Computed values

With LAK, we obtain for Ca2Ir3As4 (P4mm, No. 99) a calculated band gap of 0.0 eV. With HSE06, we obtain for Cr3AlN2 (P63/mmc, No. 194) (constrained to the Ti3AlN2 lattice) a magnetic moment of 1.4 μB/atom. Calculations on Ca2LaRuO6 (P-1, No. 2) with r2SCAN+rVV10 yield a magnetic moment of 0.3 μB/atom. Calculations on Ca2LaNaSe4 (Cmmm, No. 65) with r²SCAN (remark: doubtful) yield an electron effective mass of 0.48 m_e. Calculations on Mo2Re2S5TeSe2 (Pm) with HSE06+D3(BJ) yield a calculated band gap of 0.0 eV. Calculations on FrCrSe2 (R-3m, No. 166) with MS2 yield a hole mass (harmonic mean over directions) of 0.528 m_e and a largest spin moment on one atom of 3.041 μB. Calculations on VCoCd2 (P4/mmm, No. 123) with MACE-MPA-0 (machine-learned potential) yield a bulk modulus of 107 GPa. With BEEF-vdW, we obtain for Sr4Zn (I4/mmm, No. 139) ((100) in-plane biaxial strain of +2.4%, no out-of-plane cell relaxation) a density of states within about 0.2 eV of the Fermi level of 1.124 states/eV per atom, an energy relative to the unstrained cell of 5.799 meV/atom and a mean in-plane stress, positive in tension of 0.851 GPa.